A pair made of S incorporated on the O sublattice and W incorporated on the Hf sublattice in m-HfO2 (charge -1, spin 3/2, on the O site with 3 Hf at a mean 2.08 Å, about C1 symmetry, nucleus: Hf with 7 O at 1.99 to 2.28 Å, 3.84 Å from the atom with the most spin) was studied in DD-PBE0 on HSE06 geometries (remark: hardly checked against measurements for such a metal; the isotropic part lacks core polarization), where its isotropic ¹⁷⁷Hf hyperfine coupling a equals 5.31 MHz and its axial ¹⁷⁷Hf hyperfine coupling b (A∥ = a + 2b) equals -0.37 MHz.
Within r²SCAN+rVV10, a gain peak (mostly the rock of CH3 bonded to N) in the infrared difference spectrum (after less before, reacting groups only, field normal to the surface, 20 cm-1 line width) of the step SiMe3(NMe2) → SiMe3* + NMe2* on W(110), with half a layer of O in threefold hollows (2×1) (1.1 nm² cell) (remark: not checked against measurements; the product may have lower forms) is found to have an infrared intensity gained (per cell, as that of one line of the same height) of 2.4 km/mol.
Within r2SCAN, Sb diffusing by the vacancy mechanism in Ti3SiC2 (P63/mmc) (on Si's site, paired with a vacancy of Si) (remark: this method missed its lab check; diffusion in real samples may be far faster) is found to have an activation energy of diffusion with equilibrium vacancies (against bulk Si) of 2.65 eV.
An In atom (neighbours O at 2.06, 2.09, 2.10, 2.20 and 2.26 Å; nearest metal Ga at 3.08 Å; 4.66 Å from the defect) at an O vacancy (charge +1; the missing O was bonded to 1 In and 2 Ga; nearest metals Ga at 1.6 Å, In at 2.1 Å, Ga at 2.8 Å, In at 3.4 Å and Ga at 3.5 Å) in amorphous In-Ga oxide (In:Ga = 1:1) was studied in LAK on r²SCAN geometries (remark: not checked against measurements; a learned potential made the glass; the isotropic part lacks core polarization), where its isotropic ¹¹⁵In hyperfine coupling equals 124 MHz, its principal ¹¹⁵In hyperfine value (smallest in size) equals 121 MHz, its principal ¹¹⁵In hyperfine value (middle in size) equals 122 MHz and its principal ¹¹⁵In hyperfine value (largest in size) equals 130 MHz.
InSb (F-43m) with Sn on 3.12% of the In sites (4.5×10²⁰ cm⁻³) (periodic array of neutral dopants, at the undoped r2SCAN+rVV10 lattice, no spin-orbit coupling) was studied in TASK on r²SCAN geometries (remark: not checked against measurements), where its number of free electrons per dopant equals 1.
an individual Ni adatom at the Pd(111) B-step with triangular microfacets was studied in transition-state theory on r²SCAN+rVV10 with PBEsol's prefactor (remark: this method missed its lab check on barriers; the slab's magnetism may be an artefact; only a scale, as the barrier is under 3 kT), where its rate per path of hopping on the terrace (400 °C) equals 1.5e+11 s⁻¹.
Within RPBE//rev-vdW-DF2, a Ni(CH2CHCH2)2 adsorbate on Si-terminated NiSi2(111) bearing 5.2 I atoms nm⁻² (1.15 nm² cell) (remark: the same calculation in rev-vdW-DF2 missed its lab check on clean surfaces) is found to have an adsorption energy (negative if bound) of 0.60 eV and a change in adsorption energy from the clean surface (positive if weaker) of 2.12 eV.
Within rev-vdW-DF2, HCHO on η2-CuAl(001) with mixed Al/Cu termination (cell axes ordered b < c < a) is found to have a shortest bond from adsorbate C to surface Al of 2.06 Å, a shortest bond from adsorbate O to surface Al of 1.75 Å, a longest C-H bond length within the adsorbate of 1.11 Å and a C-O bond length within the adsorbate of 1.42 Å.